Simulation summary

compound, symmetry, case, theory, remark, result
CoRuCu10, Cm, Cm order, DFT (PBEsol), -, V/N 11.5 Å^3/atom
YPd2Zn, No. 51, in the unit cell of YNi2Zn, OFR2, -, mean density of states in a window of roughly ±0.2 eV centred on E_F 0.482 states/eV per atom
CoPdNi, No. 44, -, r2SCAN meta-GGA, -, magnetization M 1.01 μ_B/atom
NaSc2AsO6, No. 146, -, DFT (PBEsol), -, bulk modulus K 130 GPa
Cr2NiZn, No. 123, -, HSE03, -, mean density of states in a window of roughly ±0.4 eV centred on E_F 0.474 states/eV per atom; highest spin magnetic moment among all atomic sites 3.207 Bohr magnetons
TlScF6, R-3, -, TASK, -, calculated band gap 5.53 eV
VTa2TiN4, No. 156, -, r2SCAN meta-GGA, -, mean density of states in a window of roughly ±0.2 eV centred on E_F 0.397 states/eV per atom
Sn3Ge2, Cm, +2.4% shear strain between [100] and [010], DFT-LDA, -, mean density of states in a window of roughly ±0.2 eV centred on E_F 0.429 states/eV per atom
Ni5Cu7, No. 156, -, EAM (force field), -, Voigt–Reuss–Hill shear modulus 59.58 GPa; VRH Young's modulus 158.3 GPa; elastic tensor component C11 243.9 GPa; elastic tensor component C12 127.6 GPa; elastic tensor component C13 86.87 GPa; elastic tensor component C33 293.9 GPa
MnFePdNi, No. 10, -, r2SCAN meta-GGA, not the ground state; without LO-TO splitting, highest Γ-point phonon frequency 293 cm-1
Sr3FeNb2O9, No. 164, -, HSE06 hybrid DFT, doubtful: it includes the strain energy of another functional's geometry, formation enthalpy -2.82 eV/atom
SrPbHf2O6, Pmma, Pmma order with 67% unlike pairs, DFT-LDA, doubtful: it includes the strain energy of another functional's geometry, formation enthalpy -3.43 eV/atom
Ca4FeNi2C5, C2/m, +3% biaxial strain in the (001) plane, DFT-LDA, not the ground state, mean density of states in a window of roughly ±0.4 eV centred on E_F 0.442 states/eV per atom; electron spin polarization in an energy window around E_F -51.32 %; highest spin magnetic moment among all atomic sites 2.226 Bohr magnetons
Ta5Rh, Cmmm, -, r2SCAN+D3(BJ)-ATM, -, formation enthalpy -0.21 eV/atom
InGaPSb, P2221, on the lattice of InAlPSb, optPBE-vdW, -, Voigt–Reuss–Hill shear modulus 27.36 GPa; VRH Young's modulus 69.50 GPa; Hill-averaged Poisson ratio 0.270; aggregate compressional wave velocity V_P 4.186 km s⁻¹; transverse sound velocity v_t of the polycrystalline aggregate 2.349 km s⁻¹; elastic Debye temperature θ_D 255.6 K
ReAu3Cu, No. 15, under biaxial strain of -1% in the (100) plane, DFT (PBEsol), -, maximum first-shell Cu–neighbour separation r_max 3.006 Å; lattice strain perpendicular to the (100) planes 1.032 %